Computed values

Crystal & System & Functional & Remark & Ligand uptake energy (negative = exothermic) [eV] \\
\hline
m-ZrO2(-111) fluorinated to 18.0 F per nm² & reaction Zr(N2H4)* + N2H4(g) → Zr(N2H4)2* at a top Zr atom (originally bonded to 6 F; already out on the surface, 6.4 Å from its lattice site), 1.33 nm² supercell with the surface rebuilt & r²SCAN+rVV10 & not checked against measurements; a state may be metastable; includes a rearrangement of the surface; the surface has many rebuilt forms, and lower ones may exist; the surface is metastable, as it has a lower form & -2.00 \\